Within r²SCAN0, Reuss's bound, as under hydrostatic pressure, BaV2O6·H2O [P212121] is found to have a bulk elastic modulus of 32 GPa.